Within r2SCAN, Fe12CoNiPt2 in I4/mmm is found to have a density of states within about 0.4 eV of the Fermi level of 0.603 states/eV per atom, a spin polarisation near the Fermi level of -57.94 %, a largest spin moment on one atom of 3.013 μB and an energy of mixing from Fe6CoPt and Fe6NiPt in the P4/mmm structure of 2.510 meV/atom.
Within r²SCAN-L, TaVMo6 in P4/mmm is found to have a density of states within about 0.4 eV of the Fermi level of 0.536 states/eV per atom.
Within r2SCAN, Pd8AuZn2 in C2/m is found to have a density of states within about 0.4 eV of the Fermi level of 0.772 states/eV per atom.
Si3C2Ge in Pmn21 was studied in optB86b-vdW, where its density of states within about 0.4 eV of the Fermi level equals 0.126 states/eV per atom.
Within N12, a neutral In vacancy (12-fold site) in HfCoIn5 in P4/mmm (28-atom cell) is found to have a density of states within about 0.4 eV of the Fermi level of 0.479 states/eV per atom.
Within HSE06, Pt substituting for Ru in LaRu2Ga2 in I4/mmm (1 in 10) is found to have a density of states within about 0.4 eV of the Fermi level of 0.351 states/eV per atom.
Substitutional gallium on the boron site in BaIr2BP in I4mm (1 out of 5) was studied in r2SCAN, where its density of states within about 0.4 eV of the Fermi level equals 0.257 states/eV per atom.
Within PBEsol, Ag2Pt3Cu3 in R-3m is found to have a density of states within about 0.4 eV of the Fermi level of 0.452 states/eV per atom and an energy of mixing from Pt5Cu3 and Ag5Cu3 in the R-3m structure of 18.87 meV/atom.
Substitutional antimony on the arsenic site in Rh2Ni2AsP in P4mm (1 out of 4) was studied in MS1, where its density of states within about 0.4 eV of the Fermi level equals 0.212 states/eV per atom.
Within PBEsol, Pd4NiAl5 in P4/mmm is found to have a density of states within about 0.4 eV of the Fermi level of 0.345 states/eV per atom.
Within rVV10, substitutional tin on the niobium site (site 5 of 5) in TaNb5Co7 in R3m (20% Sn doping) is found to have a density of states within about 0.4 eV of the Fermi level of 1.419 states/eV per atom, a spin polarisation near the Fermi level of -14.39 %, a net spin moment of the cell of 2.872 μB and a largest spin moment on one atom of 0.785 μB.
Be12Pd in I4/mmm was studied in HSEsol, where its density of states within about 0.4 eV of the Fermi level equals 0.127 states/eV per atom.